Simulation summary

With DFT (PBE), we obtain for ScAl3N4 (P-43m) a hole eff. mass (directional harmonic avg.) of 2.056 m_e, a maximum zone-centre phonon frequency ω$_{max}$ of the modelled cell of 698.8 cm⁻¹ and a formation energy referenced to the F-43m phases of AlN and ScN of 84.26 meV per atom.
With DFT (PBEsol), we obtain for Cd$_{6}$S$_{5}$Te (P1) (remark: doubtful) a hole eff. mass (directional harmonic avg.) of 0.250 m_e.
Calculations on Cd6SeSTe4 (No. 8) with LAK yield a hole eff. mass (directional harmonic avg.) of 0.251 m_e.
Calculations on Sc2AlN3 (P21/m) with DFT (LDA) (remark: doubtful: the gap is so narrow that the bands may be inverted) yield a hole eff. mass (directional harmonic avg.) of 0.431 m_e.
With rev-vdW-DF2, we obtain for Ga$_{2}$Al$_{2}$Se$_{5}$S (Cm) a hole eff. mass (directional harmonic avg.) of 0.971 m_e.
Calculations on Li$_{3}$AlGa$_{2}$O$_{6}$ (C2/m) with revPBE (remark: doubtful) yield a hole eff. mass (directional harmonic avg.) of 1.762 m_e.
Calculations on LaVN$_{2}$F$_{2}$ (Imma) with DFT (PBE) (remark: doubtful) yield a hole eff. mass (directional harmonic avg.) of 1.353 m_e.
With rev-vdW-DF2, we obtain for a 2D slab of Sn$_{2}$Ge$_{6}$S$_{3}$Se$_{5}$ (Pm) (1 layer) a hole eff. mass (directional harmonic avg.) of 0.322 m_e.
Calculations on WMoO6 (Cmm2) with DFT (PBEsol) (remark: doubtful) yield a hole eff. mass (directional harmonic avg.) of 1.702 m_e.
With DFT (PBEsol), we obtain for Hf$_{3}$Si$_{3}$N$_{8}$ (R3) a hole eff. mass (directional harmonic avg.) of 1.548 m_e, a polycrystalline shear modulus in the Voigt-Reuss-Hill approximation of 73.20 GPa, a Young's modulus E in the Hill approximation of 190.4 GPa, a C11 of 243.9 GPa, a C12 of 116.9 GPa and a C13 of 87.74 GPa.
Calculations on Ga$_{5}$P$_{4}$As (Cm) with WC yield a hole eff. mass (directional harmonic avg.) of 0.163 m_e.
With DFT (PBE), we obtain for Sn3GeHfSiN8 (Pm) (remark: doubtful) a hole eff. mass (directional harmonic avg.) of 1.565 m_e.
With DFT (PBEsol), we obtain for BaSr$_{3}$F$_{4}$I$_{4}$ (I4mm) (remark: doubtful) a hole eff. mass (directional harmonic avg.) of 0.964 m_e.
Calculations on SnGeSi2O8 (P3) with DFT (LDA) (remark: doubtful) yield a hole eff. mass (directional harmonic avg.) of 2.947 m_e.
Calculations on Sn$_{3}$S$_{5}$Se (Cm) with GLLB-SC (remark: doubtful) yield a hole eff. mass (directional harmonic avg.) of 0.673 m_e.
With DFT (PBE), we obtain for CdHgZn$_{2}$Se$_{2}$Te$_{2}$ (Pmm2) (remark: doubtful: the gap is so narrow that the bands may be inverted) a hole eff. mass (directional harmonic avg.) of 0.082 m_e.